Within HSE06, a Si dopant on a Ga site (Si_Ga) (site 3 of 4) in Ga7AlSb8 [Amm2] (substitution level 1/14) is found to have a theoretical widest band gap in the vicinity of the Fermi level of 0.543 eV and a theoretical E_gap (HOMO-LUMO) of 0.000 eV.
Within PBEsol, a 2D form of WMoSeTe3 is found to have a theoretical widest band gap in the vicinity of the Fermi level of 1.175 eV and a theoretical E_gap (HOMO-LUMO) of 1.175 eV.